DFT results

InGaZnO4 with an amorphous structure, reaction Zn-O + HF → Zn-F + H-O of one molecule with one Zn-O bond, at one 2.05 Å bond picked for a low transition state, with the attacked Zn bonded to 4 O, and the leaving O to 2 Ga and 2 Zn at angles of 99°, 113° and 126° to the bond, before the molecule comes by r²SCAN+rVV10 (remark: a learned potential made the glass) -> Bader charge on the attacked Zn atom 1.31 e, Bader charge q(O) of the leaving atom -1.29 e